Computed values

We ran WC on rhombohedral Hf2N5TiZr2 in R-3m (biaxially strained by +1% in the (0001) plane) and found that its density of states within about 0.2 eV of the Fermi level is 0.374 states/eV per atom.

When TaNbAsP in Pmm2 is calculated with GGA-PBE (remark: doubtful), the density of states within about 0.2 eV of the Fermi level is 0.105 states/eV per atom.

We ran GGA-PBEsol on tetragonal Hf2RuV in P4/mmm and found that its density of states within about 0.2 eV of the Fermi level is 1.281 states/eV per atom and its mean Fermi velocity is 3.550 10⁵ m/s.

When orthorhombic As2CdGa2 in Cmmm (at p = 2 GPa) is calculated with DFT-LDA (remark: doubtful), the density of states within about 0.2 eV of the Fermi level is 0.390 states/eV per atom.

We ran GGA-PBE on monoclinic MoPtSi4Ti2 in Pm and found that its density of states within about 0.2 eV of the Fermi level is 0.461 states/eV per atom.

When Te in Pm-3m (-2% uniaxial strain along [110]) is calculated with rSCAN, the density of states within about 0.2 eV of the Fermi level is 0.557 states/eV per atom, the mean Fermi velocity is 15.69 10⁵ m/s and the uniaxial stress, positive in tension is -0.383 GPa.

When L21 Co2FeGe (at p = 10 GPa) is calculated with r2SCAN meta-GGA (remark: doubtful), the density of states within about 0.2 eV of the Fermi level is 0.163 states/eV per atom and the spin polarisation near the Fermi level is 80.24 %.

When tetragonal C2GeMn6Pb in P4/mmm is calculated with DFT-LDA (remark: doubtful: the average over energy may be far from the value at the Fermi level itself, and can even change the other way), the density of states within about 0.2 eV of the Fermi level is 0.848 states/eV per atom and the spin polarisation near the Fermi level is -44.58 %.

When tetragonal Au4BClN2 in P4/mmm is calculated with r2SCAN meta-GGA, the density of states within about 0.2 eV of the Fermi level is 0.147 states/eV per atom.

When LiInAuSn in F-43m is calculated with r2SCAN meta-GGA, the density of states within about 0.2 eV of the Fermi level is 0.426 states/eV per atom and the mean Fermi velocity is 9.245 10⁵ m/s.

We ran GGA-PBE on W2GeSi3 in Amm2 (-3% biaxial strain in the (100) plane) (remark: doubtful) and found that its density of states within about 0.2 eV of the Fermi level is 0.097 states/eV per atom.

We ran GGA-PBE on a sheet of TiSn2SSe5 and found that its density of states within about 0.2 eV of the Fermi level is 0.226 states/eV per atom.